With r2SCAN+rVV10, we obtain for the etch step (*N)SiF3 + HF(g) → *NH + SiF4(g) (HF breaking the last Si-N back bond; once the site has reacted with 2 HF) on a-Si3N4 (4.3 F nm⁻², 4.3 NH nm⁻²) (at the silicon atom originally bound to fluorine at 1.57, 1.58 and 1.58 Å and to nitrogen at 1.67 Å, with the 1.67 Å bond being cleaved, 1.16 nm² slab model) (remark: one patch of a glass that a learned potential made; one site of one small amorphous model; the surface is metastable, as it has a lower form) a ZPE correction to the activation energy from the adsorbed state of -0.05 eV, a zero-point energy correction to the TS energy with respect to the isolated reactants of 0.00 eV and a zero-point vibrational energy (ZPVE) correction to the pre-reaction adsorption energy of 0.05 eV.
With r2SCAN+rVV10, we obtain for the etch step (*O)3SiF + HCl(g) → (*O)2SiClF + *OH (HCl breaking the Si-O back bond) on α-cristobalite SiO2(101) with 4.9 single silanols per nm² (1.63 nm² cell) a zero-point correction to the activation barrier from the adsorbed state of 0.04 eV, a ZPE correction to the transition-state energy (vs. separated reactants) of 0.09 eV, a ΔZPE_ads (before reaction) of 0.06 eV and a ΔZPE of reaction (separated reactants → product) of 0.13 eV.
Calculations on the reaction GeH3SiH3(g) → GeH3* + SiH3* (dissociative adsorption) at two bonded surface atoms (bare Si and bare Si) on otherwise hydrogen-terminated Si(110) surface (simulation box cross-sectional area: 1.25 nm2) with r2SCAN+rVV10 yield a zero-point energy correction to the activation barrier from the adsorbed state of -0.07 eV, a ZPE correction to the TS energy (relative to separated reactants) of -0.04 eV, a ΔZPE of adsorption prior to reaction of 0.02 eV and a zero-point correction to the reaction energy (from the separated reactants to the product) of 0.06 eV.
Calculations on the reaction BH3(g) → BH2* + H* (dissociative adsorption; BH2 goes to the Ge atom and H to the Si atom) at the two atoms of one dimer (bare Ge and bare Si) on clean Ge(001)-2×1 (2.56 nm² cell) with r2SCAN+rVV10 yield a zero-point energy correction to the activation energy from the adsorbed state of -0.05 eV, a ZPE correction to the transition state energy, referenced to the separated reactants of 0.05 eV and a zero-point vibrational energy (ZPVE) correction to the adsorption energy of the reactant before it reacts of 0.10 eV.